{"formula": "amorphous SiO2 with 4.1 OH per nm²", "case": "reaction O-[C4H12NSi]* + HfCp(OMe)3 → O-Hf(C5H5)(OMe)2* + [C4H12NSi]OMe (HfCp(OMe)3 = (cyclopentadienyl)trimethoxohafnium) at a full inhibitor layer of bis(dimethylamino)dimethylsilane (bound by SiMe2(NMe2)2 + H* → SiC4H12N* + C2H7N; 2.1 per nm²), less one molecule per cell,, 1.45 nm² cell", "xc": "optB88-vdW//r²SCAN+rVV10", "remark": "not checked against measurements; from a constrained structure, not a true saddle; one patch of a glass that a learned potential made; the reference layer relaxed to a lower form; the slab has a lower form", "energy of the transition state with respect to the separated reactants [eV]": 0.44, "activation barrier relative to the adsorbed state [eV]": 1.59}